Simulation summary

## clean Cu(111), RuO4 adsorbed on a full inhibitor layer of butyl(dimethylamino)dimethylsilane (bound by SiMe2(nBu)(NMe2) → SiC8H20N* + ½ H2; 1.3 per nm²), lateral cell area: 1.48 nm²
r²SCAN+rVV10 results
closest O···Cu contact, O of the molecule to Cu of the surface: 1.97 Å
precursor Ru height above the top non-hydrogen atom of the undisturbed layer: -2.2 Å
net Bader charge on the adsorbed molecule: -2.14 e